First-principles data

HSE06 hybrid DFT gives Zr2RuRh (Fm-3m) (remark: doubtful: it includes the strain energy of another functional's geometry) a formation energy from the elements of -0.86 eV per atom.

HLE16 gives Na3HF2 (Immm) an electron band mass of 0.83 m₀.

PET-OMAD-S (machine-learned potential) gives Zr2AgAl (P4/mmm) a volume of 18.8 A^3/atom.

DFT (PBEsol) gives Ta8Al (I4/mmm) (-1% biaxial strain in the (001) plane) a lowest optical-branch frequency at the BZ center (negative for an imaginary mode) of 70.35 cm^-1.

r2SCAN meta-GGA predicts that Cs3Au3P2 (R-3m) (ε_[11-20] = +0.75%, uniaxial) has a strain energy per atom of 0.087 meV/atom and an applied uniaxial stress (σ > 0 for tension) of 0.112 GPa.

SG4 gives BaYCuSe3 (Cmcm) a formation energy from the elements of -1.60 eV per atom.

DFT-LDA predicts that CsCaLaI6 (P312) (remark: doubtful: it relaxed to a cell whose proportions differ from the given one's by over 8%) has a volume of 47.2 A^3/atom.

MACE-MPA-0 (machine-learned potential) predicts that Cr3MnIn2 (P4mm) (remark: without LO-TO splitting) has a highest optical phonon frequency at Γ of 225 cm^-1.